Computed values

DFT (PBEsol) run on WSiC2 [R3m] finished: compression modulus = 233 GPa
rev-vdW-DF2 run on NaCl-type SrS finished: compression modulus = 52 GPa; vs observed: bulk modulus = 58 GPa